{"formula": "In₃ScN₄", "sg": "#160", "xc": "CHGNet 0.3.0 (machine-learned potential)", "bulk modulus K [GPa]": 106}
{"formula": "KLaNb2O6", "sg": "P4/mmm", "xc": "MACE-MPA-0 (machine-learned potential)", "bulk modulus K [GPa]": 176}